Simulation summary

Calculations on rhombohedral LiBiSi2O6 in R3, No. 146 with HSE yield a D_calc of 6.747 g/cc, an average nearest-neighbor distance of 1.873 Å, a cell parameter a of 5.031 Å, a lattice constant c of 12.40 Å and an avg. NN distance at the Bi site (6 neighbors) of 2.376 Å.
Calculations on TaTiW2 in P4/mmm with r²SCAN yield a D_calc of 15.07 g/cc and an average nearest-neighbor distance of 2.772 Å.
Calculations on orthorhombic C2H6IP in Pbca, No. 61 with HSE06+D3 yield a D_calc of 2.215 g/cc, an average nearest-neighbor distance of 1.303 Å, a cell parameter a of 6.469 Å, a cell parameter along the b axis of 11.43 Å, a lattice constant c of 15.25 Å and an avg. NN distance at the P site (2 neighbors) of 1.827 Å.
Calculations on rhombohedral Po3P2 in R-3m, No. 166 with r2SCAN+D3(BJ) yield a D_calc of 8.345 g/cc, an average nearest-neighbor distance of 2.871 Å, a cell parameter a of 4.073 Å, a lattice constant c of 28.62 Å and an avg. NN distance at the P site (6 neighbors) of 2.904 Å.